First-principles data

formula & space group & system & method & remark & result \\
\hline
GeS$_2$ & P4$_2$/nmc, #137 & atomically thin sheet, 4 ML & r²SCAN+rVV10 & - & ionization energy 5.91 eV \\
Co2NiCu & C2/m & - & LAK & doubtful: it includes the strain energy of another functional's geometry & ΔH$_{mix}$ relative to Ni$_3$Cu (R$\bar{3}$m) and Co$_3$Cu (R$\bar{3}$m) 18.43 meV per atom \\